the aqueous cleavage of the Ge-O bond of GeH(SiH3)2-OH (a cluster model of SiGe) by HF with H3O⁺, 3 further explicit waters, etchant at 1 mol/L, its parts already together, associative path by PBE0-D3(BJ)/SMD//B3LYP-D4 (remark: this method missed its lab check; a structure keeps a stray imaginary mode) -> G(reactant complex) − G(separated reactants) at 25 °C 12.2 kJ/mol
Ti$_5$Si$_3$ (P6$_3$/mcm, #193), In dissolved, rich limits set by the pure elements or spontaneous vacancies, ignoring other compounds by PBEsol on r²SCAN geometries (remark: the same calculation in r2SCAN missed its lab check; this route is in doubt) -> Q (V_Ti mechanism, equilibrium, Ti-rich, from the most stable site) 7.08 eV, activation energy for Ti-vacancy-mediated diffusion at equilibrium under Si-rich conditions, referenced to the most stable site 4.07 eV
bare β-Mo2N(001), ordered monolayer of the carboxylic acid C19H38O2 (R-COOH → RCOO* + ½ H2, R = octadecyl), 5.54 molecules per nm², 1 per cell by rev-vdW-DF2 (remark: r2SCAN+rVV10's magnetism here may be an artefact) -> number of gauche dihedrals in the tail chains 0 per cell, mean molecule–substrate bond count 2 per molecule, mean bond length between adsorbate O and surface Mo 2.10 Å
W (Im$\bar{3}$m, #229), ordered alloy with Mn substituting for 1 of 16 W atoms, neutral W15Mn cell of symmetry Pm-3m, in tension along [100], other stresses relaxed by DFT-PBEsol (remark: may be of another magnetic state) -> σ$_{true}$ at 15% tensile strain 26.5 GPa, σ$_{true}$ at 17.5% tensile strain 25.2 GPa
BaTiO$_3$–BaSnO$_3$ perovskite superlattice with (110) orientation, 1 and 1 cation planes in turn, stress-free, space group P4mm, pseudocubic axes a ≤ b by PBEsol on r²SCAN+rVV10 geometries (remark: not checked against measurements) -> average a-axis dynamical effective charge of barium 2.78 e, mean Ba BEC along b 2.78 e, Born effective charge along c averaged over all Ba ions 2.83 e, average a-axis dynamical effective charge of tin 5.06 e, mean Sn BEC along b 5.06 e, Born effective charge along c averaged over all Sn ions 4.53 e
self-trapped holes (a peroxide at charge +2) in amorphous InGaZnO4 (cooled at 270 K/ps), on atoms within a few Å of an O site at the top of the valence band, originally bonded to Zn at 1.94 Å, Zn at 1.99 Å, Zn at 2.00 Å, In at 2.22 Å, Fermi level at the conduction band minimum, against the perfect film by DD-PBE0 (remark: a learned potential made the glass; not checked against measurements, and a related check on crystals missed; one site in one model) -> formation energy at charge +2 3.38 eV
Nb (Im-3m), free-standing 0.7 nm thick (110) film, 3 atomic layers, with 6.4 N atoms/nm² adsorbed in an ordered layer on the top face by RPBE on rescaled r²SCAN geometries (remark: this method missed its lab check on elements' work functions) -> electron work function W, mean of the top and bottom sides 4.36 eV
protolytic ligand substitution of MoI$_4$(g) with CH$_3$CH(CH$_3$)OH(g) that produces Mo(CH$_3$CH(CH$_3$)O)I3(g) and releases HI(g) by transition-state theory with Eckart tunneling on ωB97M-V//ωB97X-D3(BJ) (remark: this method missed its lab check on rates) -> log10 of the high-pressure-limit rate constant (cm³ molecule⁻¹ s⁻¹) at 100 °C -16.8, log10 of the high-pressure-limit rate constant (cm³ molecule⁻¹ s⁻¹) at 200 °C -16.4, log10 of the high-pressure-limit rate constant (cm³ molecule⁻¹ s⁻¹) at 300 °C -16.1, log10 of the high-pressure-limit rate constant (cm³ molecule⁻¹ s⁻¹) at 400 °C -15.9
zinc-blende GaP (F$\bar{4}$3m, #216), Zr dopant on a Ga site (Zr$_{Ga}$), charge -1, spin 1, about Td symmetry, nucleus: Ga with 4 P at 2.35 to 2.36 Å, 7.72 Å from the atom with the most spin, mean of 12 alike by DD-PBE0 on HSE06 geometries (remark: a mean over unlike nuclei or directions) -> Voronoi spin population of the atom 0.003 electrons
In-Zn-O in the amorphous phase (In:Zn at. ratio 1:1), O atom (bonded to 1 In and 3 Zn at 1.90 to 2.16 Å), defect-free, quenched sample 6 by LAK on r²SCAN geometries (remark: such values missed their lab check; a learned potential made the glass) -> ¹⁷O quadrupolar coupling constant C_Q 3.05 MHz
Al(N(CH3)2)3 adsorbed on Al-terminated θ-CuAl2(001) precovered with 8.2 Cl per nm², 1.83 nm² cell by r²SCAN+rVV10//rev-vdW-DF2 (remark: the same calculation in rev-vdW-DF2 missed its lab check on clean surfaces; the surface itself rearranges) -> adsorption energy E$_{ads}$ (negative = bound) -0.71 eV
the reaction Mo(PF3)6(g) + 2 SiH3CH3(g) → MoSi2(s) + 6 PF3(g) + 2 H2(g) + 2 CH4(g) by RPBE//rev-vdW-DF2 (remark: this method missed its lab check, putting depositions too far uphill) -> Gibbs reaction energy at 200 °C, all gases at 1 bar each -5.45 eV, Gibbs reaction energy at 300 °C, all gases at 1 bar each -6.46 eV, Gibbs reaction energy at 400 °C, all gases at 1 bar each -7.45 eV
hydroxylated α-Al$_2$O$_3$(1$\bar{1}$02) substrate with 4.1 × 10¹⁴ terminal and 4.1 × 10¹⁴ bridging OH groups per cm², Al atom (in C2H6Al; bonded to 2 C, and to 2 O of the surface) of reacted AlMe3 (split into C2H6Al (on Al and O) and CH3 (on Al)), coverage 0.82 per nm² by PBEsol ΔSCF on r²SCAN+rVV10 geometries (remark: its lab check passed, but had no case like this; other products may be lower) -> Al 2p3/2 chemical shift referenced to the substrate's own Al 2p3/2 line 0.21 eV
second intermediate (Int2) for OH⁻ attack on SiH(GeH$_3$)(SiH$_3$)-GeH$_3$ (a cluster representing SiGe) leading to Si–Ge bond rupture in water, 3 further explicit waters, etchant at 1 mol/L, associative path; at this point: with the bond broken and a new group on the center by ωB97M-V/SMD//B3LYP-D4 -> IAO charge on the central Si atom 0.69 e, IAO-derived partial atomic charge on the Ge being displaced -0.37 e, new-bond Si–O Wiberg index 0.73
a-InGaZnO (In:Ga:Zn = 2:1:2), O atom (bonded to 2 In and 1 Ga; 3.04 Å from the defect) at an O vacancy holding two H (charge +2; as one H on metal and a hydroxyl; the missing O was bonded to 3 In and 1 Zn; nearest metals Zn at 1.9 Å, In at 2.1 Å, In at 2.2 Å, Ga at 3.7 Å and In at 3.8 Å) by HSE06 on r²SCAN geometries (remark: such values missed their lab check; a learned potential made the glass) -> ¹⁷O quadrupolar coupling constant C_Q 2.68 MHz
Zn5 cluster adsorbed on clean InP(110), lowest form found, unreacted with the surface by rev-vdW-DF2 (remark: the same calculation in r2SCAN+rVV10 missed its lab check; the flat form isn't level) -> energy per atom relative to the bulk metal 0.38 eV, average energy per atom needed to remove all atoms of the cluster from the surface to vacuum as free atoms 0.73 eV